Computed values

[PET-MAD-S 1.6 (machine-learned potential)] cubic BaSrAuAs (F-43m): polycrystalline longitudinal elastic wave velocity v_l = 3.229 km s⁻¹, polycrystalline transverse sound velocity = 1.822 km s⁻¹, Debye temperature Θ_D from the average sound velocity = 194.8 K